Computed values

La2Ag4AlCdIn2 (P4mm) | WC (remark: doubtful: it includes the strain energy of another functional's geometry) | excess enthalpy over a mechanical mixture of P4/mmm LaAg2AlIn and P4/mmm LaAg2CdIn 1.796 meV/atom